When a Zn atom (neighbours O at 1.93, 1.94 and 1.97 Å; H at 1.69 Å; nearest metal Zn at 2.79 Å; 1.69 Å from the defect) at an O vacancy holding one H (charge +1; as H on metal; the missing O was bonded to 1 In, 1 Ga and 1 Zn; nearest metals In at 1.7 Å, Ga at 2.1 Å, Zn at 2.2 Å, Zn at 2.8 Å and Ga at 3.0 Å) in non-crystalline InGaZnO4 formed by cooling at 3 kelvin per picosecond is calculated with r²SCAN ΔSCF (remark: not checked against measurements; a learned potential made the glass; without the cell's charged background, about 0.2 eV higher per unit of positive charge), the core-level Zn 2p binding-energy shift (relative to its element's mean in the defect-free film) is 0.15 eV.